## BiSbSTe2 [Pm], (010) face, 10.5 Å thick film
DFT-PBEsol results
surface energy γ: 0.41 J m⁻²

## VWSi4 [Cmmm], (010) face, 7.8 Å thick film
DFT-PBE results
remark: doubtful: it includes the strain energy of another functional's geometry
surface energy γ: 2.30 J m⁻²

## MgZnO2 [Cmmm], (100) face, 15.5 Å thick film
SevenNet-l3i5 (machine-learned potential) results
surface energy γ: 2.57 J m⁻²

## InAlN2 [Pna21], (100) surface, 8.6 Å film
DFT-PBEsol results
surface energy γ: 1.76 J m⁻²

## HfMoC [P3m1], (11-20) face, 7.8 Å thick film
MACE-MPA-0 (machine-learned potential) results
surface energy γ: 2.50 J m⁻²

## BeZn2S2Se [Imm2], (010) surface, 22.2 Å film
DFT-PBE results
remark: doubtful: it includes the strain energy of another functional's geometry
surface energy γ: 0.55 J m⁻²

## Cs2NaScF6 [Fm-3m], (110) face, 6.1 Å thick film
SevenNet-l3i5+D3(BJ) (machine-learned potential) results
surface energy γ: 0.48 J m⁻²

## BaClBr [P4/nmm], (100) face, 4.9 Å thick film
DFT-PBEsol results
remark: doubtful: it includes the strain energy of another functional's geometry
surface energy γ: 0.20 J m⁻²